Computed values

- MgCuInTe2S (Cm): HISS calculated band gap 1.1 eV
- tetragonal ordered Ti0.5Hf0.5Ir (P4/mmm, No. 123), same cell size and shape as ScHfIr2: DFT (PBEsol) bulk resistivity × MFP, basal plane 11.74 10⁻¹⁶ Ω m², out-of-plane (c-axis) ρλ product 8.015 10⁻¹⁶ Ω m²
- tetragonal IrPt10Rh (I4/mmm, No. 139), +1.5% isotropic strain within the (001) plane: hybrid DFT (HSE06) calculated band gap 0.0 eV
- triclinic PSe4Y (P-1, No. 2), P = 0.5 GPa: r2SCAN+D3(BJ) (remark: without LO-TO splitting) highest-frequency Γ mode without LO–TO splitting 476 cm^-1